Computed values

With r2SCAN+rVV10 with HSE06 band edges, we obtain for a substitutional vanadium impurity at the Sb site in BiSbTe3 (P2/m, monoclinic) (ordered alloy) (remark: this method missed its lab check) a highest stable charge of 0.00 e and a lowest stable charge of -1 e.
Calculations on interstitial C in GaAl3P4 (P-43m) (an ordered alloy) with hybrid DFT (HSE06) (remark: a lower state may be missing; a charge may not be stable; this method missed its lab check) yield a highest stable charge of 2 e and a lowest stable charge of -2 e.